According to GGA-PBE, AlScGaN₃ (I4mm, No. 107) (remark: doubtful) has a me* of 0.26 m_e.
Experiment gives CaO (phase not stated) an electron mass of 0.68 m_e (700 to 800 K, polaron, Hall mobility). According to GGA-PBEsol, quicklime (CaO) has a me* of 0.56 m_e.
According to GGA-PBE, InGaAl₂S₆ (R3, No. 146) has a me* of 0.16 m_e.
According to GGA-PBEsol, CaPbTi₂O₆ (Pmm2, No. 25) (remark: doubtful) has a me* of 0.96 m_e.
According to GGA-PBEsol, ScInGaN₃ (P3m1, No. 156) ((101̄0) plane strained biaxially by -2.4%) has a me* of 0.40 m_e.
According to WC, ordered Mg₀.₅Zn₀.₅O (P3m1, No. 156) has a me* of 0.24 m_e.
At the WC level, Li₂VNbO₆ (R3, No. 146) (remark: doubtful) shows a me* of 2.35 m_e.
At the GGA-PBE level, Y₄PO₄Cl (P2/m, No. 10) shows a me* of 0.73 m_e.